DFT results

crystal, symmetry, system, functional, result
HfTiZr2O8, P-1, "+3% biaxial strain in the (001) plane, other dimensions held", DFT-r2SCAN, ΔE vs. the undeformed cell 29.60 meV/atom; ⟨σ∥⟩ (tension positive) 12.52 GPa
Cd4HgTe5, Imm2, +1.5% uniaxial strain parallel to [100], DFT-PBEsol, ΔE vs. the undeformed cell 0.878 meV/atom; σ_uniaxial (tensile > 0) 0.590 GPa